When a CaScCu2Ga2(11-20) slab in P-3m1 (thickness t = 4.3 Å) is calculated with TASK, the density of states N(E) averaged over approximately E_F ± 0.2 eV is 0.322 states/eV per atom.
We ran GGA-PBEsol on ordered Mg0.25Cd0.75Te0.25Se0.75 in R3m and found that its formation energy per atom is -0.7 eV per atom.
We ran r2SCAN+rVV10 on Pt_Ta in 1T-tantalum disulfide in P-3m1 (substitution level 1/9) and found that its a is 3.400 Å, its c lattice constant is 5.871 Å, its mean dopant–neighbour distance over the 6 closest atoms is 2.392 Å and its ΔV_atom/V_atom is 0.720 %.
We ran r2SCAN+SOC on Ti substituting for Nb in NbAu2 in P6/mmm (1 in 9) and found that its density of states N(E) averaged over approximately E_F ± 0.4 eV is 0.342 states/eV per atom.
We ran r²SCAN on Fe6CoGe in R-3m and found that its density of states N(E) averaged over approximately E_F ± 0.4 eV is 0.494 states/eV per atom, its spin polarization near the Fermi level is -31.80 % and its maximum local spin moment is 2.948 μB.
We ran r²SCAN on neutral V_Sc in Sc2IrCu in P4/mmm (32-atom supercell) and found that its mean outward relaxation of the nearest neighbours around the defect is 0.082 Å and its maximum host-atom displacement is 0.184 Å.
When a sheet of PdTa2Te6 in C2/m (1-layer) is calculated with optPBE-vdW, the density of states N(E) averaged over approximately E_F ± 0.2 eV is 0.270 states/eV per atom.
We ran r2SCAN-L on neutral V_Ru in RuAg2Zn5 in Fmmm (32-atom supercell) and found that its density of states N(E) averaged over approximately E_F ± 0.4 eV is 0.345 states/eV per atom.
When N_O in lanthanum yttrium oxide in P-6m2 (substitution level 1/18) is calculated with GGA-PBEsol, the total spin moment per cell is 1 μB and the maximum local spin moment is 0.692 μB.
When a (0001) film of Mg3YCu3 (thickness t ≈ 9 Å (ordered-cell indices), Zn substitution at the outermost Mg sites) is calculated with HSE12s, the density of states N(E) averaged over approximately E_F ± 0.2 eV is 0.353 states/eV per atom.
We ran HSE06 on Cd_Mg in MgCuIn4 in I4/mcm (substitution level 1/4) and found that its ΔE_sub is 0.2 eV.
We ran HSE06 on Al_Zn in La6Ru2Zn in C2/m (substitution level 1/4) (remark: doubtful: it includes the strain energy of another functional's geometry) and found that its ΔE_sub is -0.1 eV.
We ran GGA-PBEsol on P_O (6-fold site) in Ba4CeMn3O12 in R-3m (substitution level 1/36) (remark: not the ground state; doubtful) and found that its total spin moment per cell is 26 μB.
We ran r2SCAN+SOC on CaZn2Bi2 in P-3m1 and found that its formation energy per atom is -0.3 eV per atom.
We ran LDA on a scandium(III) telluride(10-10) slab in R-3 (thickness t = 8.1 Å) and found that its theoretical direct band gap is 0.556 eV.
When a monoclinic cobalt metagermanate(001) slab (thickness t = 4.9 Å) is calculated with HSE06, the mean nearest-neighbor separation is 1.769 Å, the slab thickness between the outermost nuclei is 5.084 Å and the minimum interatomic distance is 1.712 Å.
When LiTiSi2O6 clinopyroxene in C2/c is calculated with HSE12, the magnetic moment is 0.1 μ_B/atom.
We ran r²SCAN on plutonium ditelluride in P4/nmm (remark: doubtful: it includes the strain energy of another functional's geometry) and found that its formation energy per atom is -1.2 eV per atom.
When As substituting for Te in Mg2Cd2S3Te in R3m (1 in 4) is calculated with MACE-MPA-0 (machine-learned potential), the ΔE_sub is 1.3 eV.
We ran r²SCAN on Ti4In5AgAl6 in Fmmm and found that its volumetric mass density is 6.051 g/cm3, its mean nearest-neighbor separation is 2.854 Å, its a is 8.254 Å, its unit-cell edge length b is 8.340 Å, its c lattice constant is 16.51 Å and its average distance from Ag to its 12 nearest neighbors is 2.954 Å.
We ran GGA-PBEsol on a Ti2Co2In(101) slab in P4/mbm (thickness t = 10.7 Å) and found that its work function Φ is 3.8 eV.
We ran HISS+SOC on a (001) film of RhPt3In (~8 Å thick ({110} of the parent tetragonal lattice), outermost In replaced by Cd) and found that its theoretical band gap E_g is 0.0 eV.
We ran AM05 on RbScGaF7 in Amm2 (remark: doubtful: it includes the strain energy of another functional's geometry) and found that its mixing enthalpy with respect to Cmmm RbSc2F7 and Cmmm RbGa2F7 is 8.195 meV per atom.
When a VW2GeSi5(010) slab in Fmm2 (thickness t = 20.4 Å) is calculated with r2SCAN+rVV10, the density of states N(E) averaged over approximately E_F ± 0.2 eV is 0.413 states/eV per atom.